Formula; Space group; Case; Method; Remark; Distance from the vacant site to Ga (the nearest Ga) [Å]; Distance from the vacant site to Ga (the 2nd nearest Ga) [Å]; Distance from the vacant site to Ga (the 3rd to 4th nearest Ga) [Å]
alpha-Ga2O3; R-3c; vacancy on O's site, neutral; r²SCAN; "a lower structure may have been missed; this charge state may not be the stable one"; 1.62; 1.64; 2.19